| formula | space group | case | method | remark | result |
|---|---|---|---|---|---|
| IrNiCu5 | Cm | - | HSE06 | - | computed energy gap 0.00 eV |
| BaSrLa2Al4O12 | I4/mmm | - | SevenNet-l3i5 (machine-learned potential) | - | volume per atom 11.5 Å³ per atom |
| Mn2FeCo(11-20) slab | R3m | 4.9 Å film | PBEsol | doubtful | largest on-site spin moment 2.845 Bohr magnetons |
| In3Te4 | R-3m | Ga substituting for In (site 1 of 2), 1 in 12 | r2SCAN+D3(BJ) | - | ΔE_sub 0.42 eV |
| Mg5Se3STe | Cm | - | PBEsol | - | volume per atom 20.8 Å³ per atom |
| AgAl(0 0 1) slab | Fd-3m | 6.0 Å film | r2SCAN | - | E_vac − EF 4.35 eV |
| HfTaSi2C4(11-20) slab | P3m1 | 8.1 Å film | HSE06 | - | E_vac − EF 3.35 eV |
| Ti4CdCu | Pmmn | - | HSE06 | doubtful: it includes the strain energy of another functional's geometry | formation enthalpy -0.05 eV/atom |
| V3FeN | Cmcm | - | PBEsol | - | lattice constant a 2.816 Å; b lattice parameter 9.935 Å; lattice constant c 7.678 Å; mass density 6.884 g cm⁻³; average nearest-neighbour interatomic distance 2.054 Å; average distance between Fe and its 8 nearest neighbours 2.443 Å |
| Pt2GeSi2(0 1 0) slab | P2_1/m | 7.2 Å film | HSEsol+SOC | doubtful: it includes the strain energy of another functional's geometry | surface energy γ 1.60 J/m² |
| Hf3TiS2Se6 | C2/m | neutral Se-on-S antisite, 36-atom cell, from the pure elements | PET-OMat-S+D3(BJ) (machine-learned potential) | - | E_f 0.53 eV |
| Co6Si3Ge | Cm | - | PBEsol | - | volume per atom 11.5 Å³ per atom |